DFT results

- RbKLiAlH6 (space group R-3m): r2SCAN meta-GGA bulk modulus 27 GPa
- As2Se3 (space group C2/m): r²SCAN+D4 bulk modulus 20 GPa; vs lab value: As2Se3 (amorphous): bulk modulus = 14 GPa (adiabatic)
- Ca2Mn2C3 (space group C2/m): r2SCAN meta-GGA bulk modulus 101 GPa
- LaTa4O12 (space group Im-3m): r2SCAN meta-GGA bulk modulus 215 GPa
- MnFe3F10 (space group C2/m): r²SCAN+U bulk modulus 70 GPa
- GeSb4Se4 (space group R-3m): r²SCAN+rVV10 bulk modulus 32 GPa
- Co8(AsPO7)(P2O7)3 (space group P1): r²SCAN+U bulk modulus 125 GPa
- SiTeI2 (space group Pna2_1): r2SCAN meta-GGA bulk modulus 5 GPa
- ThPt3 (space group Pm-3m): r2SCAN meta-GGA bulk modulus 188 GPa
- MnCoNi2Ge2 (space group P-3m1): r2SCAN meta-GGA bulk modulus 161 GPa
- Nb4VN6 (space group P6_322): r2SCAN meta-GGA bulk modulus 266 GPa
- beta-TeO2 (space group Pbca): r²SCAN+rVV10 bulk modulus 38 GPa; vs lab value: bulk modulus = 51.3 GPa (orthorhombic)
- alpha-AgSbS2 (space group C2/c): r2SCAN meta-GGA bulk modulus 26 GPa
- MgB4O7 (space group Cmcm): r²SCAN+rVV10 bulk modulus 226 GPa
- AgCrF7 (space group C2/m): r²SCAN+U+rVV10 bulk modulus 18 GPa
- AgFeF5 (space group C2/c): r²SCAN+U bulk modulus 30 GPa